Calculated properties

Q: What does r²SCAN give for the (10-11) facet of ScTaGe in P-62m (remark: perhaps lowered by a distortion)?
A: The surface formation energy is 1.9 J m⁻².